Computed values

PtRu₃O₈ [#65], N atom occupying an O lattice site (site 2 of 3), 3.12% N doping by PBEsol => cell length a 6.332 Å, unit-cell edge length b 6.357 Å, c-axis lattice parameter 6.221 Å, average nearest-neighbor distance at the 3-coordinate dopant site 1.908 Å, per-atom volume change ΔV/V_0 0.072 %
Zr₂HfN₃ [#71], (010) surface plane, 9.1-Å-thick slab by PBEsol => electron work function 2.21 eV
CdGePAs [#160], (112̄0) surface plane, 6.2-Å-thick slab by SevenNet-l3i5 (machine-learned potential) => surface energy σ 0.35 J m⁻²
BiGaNiIr [#31], (100) surface plane, 5.9-Å-thick slab by PBEsol => surface energy σ 1.22 J m⁻²
Al₆CuNi₂Pt [#156], (112̄0) surface plane, 8.2-Å-thick slab by PBEsol => surface energy σ 1.63 J m⁻²
ScBiSeTe₂, neutral vacancy on the Bi sublattice in a sheet, 20-atom host supercell, chemical potentials taken from the elemental phases by PBE (remark: doubtful: it includes the strain energy of another functional's geometry) => E_f 1.38 eV
TlF-I, 2D slab, 2-layer slab by HSE06@PBE => calculated bandgap energy 4.19 eV
W2SSe3 [C2/m], sheet, 1 layer by PBE+D3(BJ) (remark: doubtful) => valence band maximum below the vacuum level 5.03 eV
GeSi₅N₈ [#82], neutral Ge-on-Si antisite (site 2 of 2), 28-atom host supercell, chemical potentials taken from the elemental phases by PBE (remark: doubtful: it includes the strain energy of another functional's geometry) => E_f 2.43 eV
TiHf₂N₃ [#139], (110) surface plane, 8.9-Å-thick slab by PBE => surface energy σ 1.46 J m⁻²
AlGa₅N₆ [#8] by vdW-DF-C09 => calculated widest DOS gap near the Fermi level E_F 2.054 eV, calculated E_gap (HOMO-LUMO) 2.054 eV
NbC [#216], neutral H at an interstitial site, supercell size: 32 atoms, chemical potential limit: C-rich by PBE (remark: doubtful: it includes the strain energy of another functional's geometry) => E_f -0.12 eV